Relaxed structures from a DFT study of Al(N(CH3)2)2I adsorbed on Al/Cu-terminated θ-CuAl2(101)

They can include metastable forms and reference structures, such as a clean host or a free molecule. Learned potentials proposed many of the starting structures, and made any amorphous part.

A slab (Al49C4Cu24H12IN2), relaxed in rev-vdW-DF2 with the first 30 atoms held:
92
Lattice="12.0884 0 0 -3.0221 11.6434 0 0 0 22.5" pbc="T T F"
Al 3.979 2.763 6
Al 10.023 2.763 6
Al 0.957 6.644 6
Al 7.001 6.644 6
Al -2.065 10.525 6
Al 3.979 10.525 6
Cu 0 1.254 6.348
Cu 6.044 1.254 6.348
Cu 3.022 5.135 6.348
Cu 9.066 5.135 6.348
Cu 0 9.016 6.348
Cu 6.044 9.016 6.348
Al 0.957 3.626 6.696
Al 7.001 3.626 6.696
Al 3.979 7.507 6.696
Al 10.023 7.507 6.696
Al 0.957 11.388 6.696
Al 7.001 11.388 6.696
Al 2.065 1.235 7.896
Al 8.11 1.235 7.896
Al -0.957 5.116 7.896
Al 5.088 5.116 7.896
Al 2.065 8.997 7.896
Al 8.11 8.997 7.896
Cu 3.022 3.607 8.244
Cu 9.066 3.607 8.244
Cu 0 7.488 8.244
Cu 6.044 7.488 8.244
Cu 3.022 11.369 8.244
Cu 9.066 11.369 8.244
Al 5.069 2.087 8.586
Al 11.114 2.083 8.592
Al 2.041 5.956 8.57
Al 8.096 5.965 8.581
Al -0.981 9.838 8.578
Al 5.048 9.844 8.59
Al 0.985 3.574 9.745
Al 7.006 3.567 9.724
Al 3.998 7.425 9.694
Al 6.99 11.323 9.745
Al 0.934 11.371 9.707
Al 10.033 7.439 9.759
Cu 9.032 2.02 10.117
Cu -0.015 5.906 10.146
Cu 6.042 5.914 10.129
Cu 9.024 9.796 10.138
Cu 3.038 2.052 10.166
Cu 2.983 9.839 10.187
Al 0.929 0.499 10.454
Al 10.041 4.358 10.493
Al 0.967 8.209 10.507
Al 7.014 8.238 10.504
Al 6.829 0.59 10.645
Al 4.045 4.292 10.564
Al 2.045 5.819 11.618
Al 8.085 5.879 11.643
Al -1.034 9.752 11.576
Al 5.058 9.765 11.576
Al 11.032 1.985 11.67
Cu 3.081 8.112 11.917
Cu 2.963 0.412 11.965
Cu 9.048 0.422 12.018
Cu 0.024 4.286 12.036
Cu 6.117 4.333 12.018
Cu 9.088 8.185 12.036
Al 4.99 2.064 12.229
Al 1.576 2.427 12.3
Al 7.839 2.642 12.266
Al -1.362 6.377 12.34
Al 4.726 6.388 12.319
Al 1.605 10.261 12.258
Al 7.69 10.282 12.343
N 1.672 10.322 14.248
Al 3.645 0.382 14.254
N 4.765 1.98 14.302
H 3.018 3.225 14.287
H 3.72 10.923 14.31
H -0.171 9.241 14.44
H 1.308 8.238 14.542
H 4.56 4.084 14.554
H 6.728 1.216 14.687
C 4.001 3.159 14.783
C 0.862 9.209 14.821
H 3.426 9.231 14.758
C 3.028 10.257 14.844
C 6.014 1.94 15.1
H 6.501 2.93 15.085
H 3.824 3.092 15.869
H 0.823 9.293 15.919
H 3.002 10.534 15.912
H 5.795 1.677 16.151
I 2.138 0.37 16.314

A slab (Al49C4Cu24H12IN2), relaxed in rev-vdW-DF2 with the first 30 atoms held:
92
Lattice="12.0884 0 0 -3.0221 11.6434 0 0 0 22.5" pbc="T T F"
Al 3.979 2.763 6
Al 10.023 2.763 6
Al 0.957 6.644 6
Al 7.001 6.644 6
Al -2.065 10.525 6
Al 3.979 10.525 6
Cu 0 1.254 6.348
Cu 6.044 1.254 6.348
Cu 3.022 5.135 6.348
Cu 9.066 5.135 6.348
Cu 0 9.016 6.348
Cu 6.044 9.016 6.348
Al 0.957 3.626 6.696
Al 7.001 3.626 6.696
Al 3.979 7.507 6.696
Al 10.023 7.507 6.696
Al 0.957 11.388 6.696
Al 7.001 11.388 6.696
Al 2.065 1.235 7.896
Al 8.11 1.235 7.896
Al -0.957 5.116 7.896
Al 5.088 5.116 7.896
Al 2.065 8.997 7.896
Al 8.11 8.997 7.896
Cu 3.022 3.607 8.244
Cu 9.066 3.607 8.244
Cu 0 7.488 8.244
Cu 6.044 7.488 8.244
Cu 3.022 11.369 8.244
Cu 9.066 11.369 8.244
Al 5.07 2.083 8.592
Al 11.113 2.087 8.586
Al 2.052 5.966 8.581
Al 8.085 5.956 8.571
Al -0.996 9.844 8.59
Al 5.063 9.838 8.578
Al 0.962 3.567 9.723
Al 7.029 3.574 9.745
Al 10.042 7.425 9.694
Al 0.945 11.324 9.745
Al 6.978 11.37 9.708
Al 3.989 7.44 9.759
Cu 2.988 2.021 10.117
Cu -0.002 5.914 10.13
Cu 6.029 5.906 10.146
Cu 2.979 9.797 10.137
Cu 9.082 2.051 10.166
Cu 9.028 9.839 10.188
Al 6.972 0.5 10.456
Al 3.997 4.358 10.493
Al 0.969 8.237 10.504
Al 7.011 8.208 10.507
Al 0.785 0.589 10.644
Al 10.089 4.292 10.563
Al 8.088 5.818 11.618
Al 2.039 5.878 11.644
Al -0.986 9.764 11.576
Al 5.009 9.752 11.573
Al 4.989 1.985 11.671
Cu 9.125 8.111 11.917
Cu 3.003 0.422 12.018
Cu 9.007 0.411 11.965
Cu 0.071 4.33 12.018
Cu 6.066 4.286 12.036
Cu 3.042 8.185 12.035
Al 11.032 2.059 12.23
Al 7.625 2.432 12.302
Al 1.795 2.642 12.265
Al -1.321 6.384 12.32
Al 4.679 6.376 12.339
Al 1.644 10.282 12.342
Al 7.648 10.257 12.258
N 7.706 10.306 14.248
Al 9.688 0.373 14.254
N 10.815 1.966 14.304
H 9.081 3.229 14.306
H -2.324 10.881 14.32
H 5.856 9.237 14.434
H 7.328 8.223 14.53
H 10.633 4.069 14.577
H 0.684 1.181 14.666
C 10.065 3.148 14.798
C 6.888 9.195 14.814
H 9.444 9.195 14.768
C 9.059 10.225 14.851
C -0.019 1.908 15.092
H 0.476 2.893 15.083
H 9.891 3.071 15.884
H 6.849 9.273 15.912
H 9.031 10.505 15.917
H -0.233 1.637 16.141
I 8.173 0.365 16.309

A slab (Al49C4Cu24H12IN2), relaxed in rev-vdW-DF2 with the first 30 atoms held:
92
Lattice="12.0884 0 0 -3.0221 11.6434 0 0 0 22.5" pbc="T T F"
Al 3.979 2.763 6
Al 10.023 2.763 6
Al 0.957 6.644 6
Al 7.001 6.644 6
Al -2.065 10.525 6
Al 3.979 10.525 6
Cu 0 1.254 6.348
Cu 6.044 1.254 6.348
Cu 3.022 5.135 6.348
Cu 9.066 5.135 6.348
Cu 0 9.016 6.348
Cu 6.044 9.016 6.348
Al 0.957 3.626 6.696
Al 7.001 3.626 6.696
Al 3.979 7.507 6.696
Al 10.023 7.507 6.696
Al 0.957 11.388 6.696
Al 7.001 11.388 6.696
Al 2.065 1.235 7.896
Al 8.11 1.235 7.896
Al -0.957 5.116 7.896
Al 5.088 5.116 7.896
Al 2.065 8.997 7.896
Al 8.11 8.997 7.896
Cu 3.022 3.607 8.244
Cu 9.066 3.607 8.244
Cu 0 7.488 8.244
Cu 6.044 7.488 8.244
Cu 3.022 11.369 8.244
Cu 9.066 11.369 8.244
Al 5.089 2.097 8.59
Al 11.104 2.077 8.586
Al 8.105 5.946 8.593
Al 2.032 5.963 8.574
Al -0.969 9.845 8.606
Al 5.058 9.851 8.589
Al 0.971 3.574 9.713
Al 3.979 7.45 9.738
Al 9.996 7.454 9.734
Al 0.97 11.362 9.732
Al 7.032 3.555 9.78
Al 7.012 11.326 9.759
Cu 3.01 2.048 10.126
Cu 9.06 2.04 10.144
Cu 6.066 5.914 10.127
Cu 9.048 9.821 10.135
Cu -0.031 5.978 10.213
Cu 2.997 9.828 10.202
Al 0.972 8.327 10.442
Al 0.933 0.542 10.482
Al 7.009 0.509 10.519
Al 4.061 4.327 10.509
Al 10.026 4.412 10.545
Al 7.059 8.237 10.502
Al 2.092 5.84 11.539
Al 5.074 9.726 11.594
Al -1.028 9.84 11.639
Al 5.035 1.978 11.702
Al 11.074 2.007 11.672
Al 8.15 5.922 11.705
Cu 3.022 0.448 11.983
Cu 9.094 0.411 12.034
Cu 0.064 4.291 11.951
Cu 6.108 4.321 12.048
Cu 3.023 8.124 12.003
Cu 9.12 8.205 12.025
Al 1.678 2.516 12.336
Al 4.818 6.483 12.308
Al 7.733 2.514 12.354
Al -0.789 7.116 12.37
Al 7.717 10.264 12.362
Al 1.673 10.362 12.39
Al 1.834 8.06 14.123
N 0.008 7.244 14.227
H 0.827 5.257 14.294
H 3.999 9.889 14.272
N 1.861 10.057 14.353
H -1.163 8.988 14.641
H 3.385 11.538 14.602
H -0.917 5.367 14.681
C 0.063 5.864 14.801
C 3.226 10.464 14.803
H -0.124 10.715 14.796
C -0.931 8.016 15.092
H 4.175 0.214 15.239
H -1.883 7.47 15.199
C 0.891 10.787 15.206
H 0.313 5.903 15.872
H 3.343 10.275 15.881
H -0.495 8.162 16.095
I 3.06 7.144 16.2
H 0.909 10.389 16.234

A slab (Al49C4Cu24H12IN2), relaxed in rev-vdW-DF2 with the first 30 atoms held:
92
Lattice="12.0884 0 0 -3.0221 11.6434 0 0 0 22.5" pbc="T T F"
Al 3.979 2.763 6
Al 10.023 2.763 6
Al 0.957 6.644 6
Al 7.001 6.644 6
Al -2.065 10.525 6
Al 3.979 10.525 6
Cu 0 1.254 6.348
Cu 6.044 1.254 6.348
Cu 3.022 5.135 6.348
Cu 9.066 5.135 6.348
Cu 0 9.016 6.348
Cu 6.044 9.016 6.348
Al 0.957 3.626 6.696
Al 7.001 3.626 6.696
Al 3.979 7.507 6.696
Al 10.023 7.507 6.696
Al 0.957 11.388 6.696
Al 7.001 11.388 6.696
Al 2.065 1.235 7.896
Al 8.11 1.235 7.896
Al -0.957 5.116 7.896
Al 5.088 5.116 7.896
Al 2.065 8.997 7.896
Al 8.11 8.997 7.896
Cu 3.022 3.607 8.244
Cu 9.066 3.607 8.244
Cu 0 7.488 8.244
Cu 6.044 7.488 8.244
Cu 3.022 11.369 8.244
Cu 9.066 11.369 8.244
Al 5.089 2.097 8.59
Al 11.104 2.076 8.586
Al 8.105 5.946 8.593
Al 2.032 5.964 8.574
Al -0.969 9.844 8.607
Al 5.059 9.851 8.59
Al 0.971 3.574 9.711
Al 3.979 7.451 9.739
Al 9.997 7.454 9.735
Al 0.97 11.362 9.732
Al 7.032 3.555 9.78
Al 7.012 11.325 9.76
Cu 3.011 2.049 10.125
Cu 9.06 2.039 10.144
Cu 6.066 5.915 10.127
Cu 9.048 9.82 10.136
Cu -0.031 5.978 10.213
Cu 2.997 9.828 10.203
Al 0.973 8.327 10.443
Al 0.933 0.541 10.482
Al 7.009 0.509 10.52
Al 4.062 4.327 10.509
Al 10.026 4.412 10.545
Al 7.059 8.237 10.503
Al 2.094 5.842 11.536
Al 5.074 9.725 11.598
Al -1.028 9.839 11.642
Al 5.035 1.979 11.701
Al 11.073 2.006 11.672
Al 8.15 5.922 11.706
Cu 0.064 4.289 11.948
Cu 3.022 0.449 11.982
Cu 9.095 0.411 12.035
Cu 6.108 4.321 12.049
Cu 3.023 8.127 12.006
Cu 9.122 8.204 12.028
Al 1.678 2.514 12.335
Al 4.818 6.485 12.308
Al 7.734 2.515 12.354
Al -0.784 7.115 12.374
Al 7.718 10.264 12.362
Al 1.671 10.362 12.39
Al 1.836 8.065 14.128
N 0.018 7.233 14.23
H 0.874 5.261 14.287
H 3.986 9.924 14.28
N 1.846 10.06 14.355
H 3.347 11.563 14.614
H -0.875 5.335 14.662
H -1.19 8.949 14.661
C 0.095 5.849 14.793
C 3.203 10.486 14.811
H -0.153 10.677 14.791
C -0.929 7.983 15.107
H 4.119 0.209 15.223
H -1.866 7.413 15.225
C 0.859 10.776 15.201
H 0.337 5.885 15.866
H 3.32 10.295 15.889
H -0.484 8.137 16.105
I 3.066 7.163 16.209
H 0.886 10.389 16.233

A slab (Al49C4Cu24H12IN2), relaxed in rev-vdW-DF2 with the first 30 atoms held:
92
Lattice="12.0884 0 0 -3.0221 11.6434 0 0 0 22.5" pbc="T T F"
Al 3.979 2.763 6
Al 10.023 2.763 6
Al 0.957 6.644 6
Al 7.001 6.644 6
Al -2.065 10.525 6
Al 3.979 10.525 6
Cu 0 1.254 6.348
Cu 6.044 1.254 6.348
Cu 3.022 5.135 6.348
Cu 9.066 5.135 6.348
Cu 0 9.016 6.348
Cu 6.044 9.016 6.348
Al 0.957 3.626 6.696
Al 7.001 3.626 6.696
Al 3.979 7.507 6.696
Al 10.023 7.507 6.696
Al 0.957 11.388 6.696
Al 7.001 11.388 6.696
Al 2.065 1.235 7.896
Al 8.11 1.235 7.896
Al -0.957 5.116 7.896
Al 5.088 5.116 7.896
Al 2.065 8.997 7.896
Al 8.11 8.997 7.896
Cu 3.022 3.607 8.244
Cu 9.066 3.607 8.244
Cu 0 7.488 8.244
Cu 6.044 7.488 8.244
Cu 3.022 11.369 8.244
Cu 9.066 11.369 8.244
Al 5.073 2.101 8.572
Al 11.121 2.078 8.605
Al 2.054 5.964 8.587
Al 8.089 5.964 8.583
Al -1.01 9.815 8.563
Al 5.06 9.838 8.588
Al 0.957 11.32 9.631
Al 6.993 11.329 9.743
Al 0.962 3.6 9.753
Al 7.021 3.568 9.754
Al 3.999 7.438 9.757
Al 10.042 7.426 9.758
Cu 2.968 2.096 10.132
Cu 6.04 5.917 10.149
Cu 9.062 2.044 10.153
Cu -0.005 5.912 10.155
Cu 3.005 9.812 10.182
Cu 9.034 9.803 10.161
Al 0.897 0.535 10.463
Al 7.041 0.485 10.496
Al 3.976 4.397 10.509
Al 10.065 4.356 10.511
Al 0.981 8.22 10.549
Al 7.001 8.244 10.516
Al 5.037 1.968 11.542
Al 8.074 5.851 11.649
Al -1.002 9.741 11.562
Al 11.075 2 11.717
Al 2.015 5.859 11.7
Al 5.055 9.757 11.672
Cu 3.028 0.379 11.756
Cu 9.082 0.427 12.047
Cu 6.053 4.287 12.026
Cu 3.055 8.184 12.017
Cu 9.093 8.162 12.017
Cu 0.073 4.268 12.055
Al 7.705 2.514 12.334
Al 4.688 6.391 12.341
Al 7.717 10.303 12.322
Al -1.356 6.35 12.354
Al 1.68 10.357 12.375
Al 1.67 2.418 12.472
Al 2.739 0.07 14.047
H 4.204 2.707 14.147
H 5.655 0.88 14.289
N 2.212 1.969 14.422
N 1.451 10.747 14.379
C 3.346 2.841 14.826
H 3.052 3.904 14.783
H 0.644 8.816 14.793
H 3.517 11.075 14.828
C 2.55 11.604 14.89
H 0.197 1.646 15.044
H 2.393 8.987 15.115
C 1.416 9.495 15.179
C 1.075 2.233 15.341
H 0.81 3.303 15.303
I -2.079 10.312 15.273
H 5.396 0.236 15.945
H 3.668 2.613 15.857
H 1.192 9.712 16.237
H 1.34 1.966 16.378
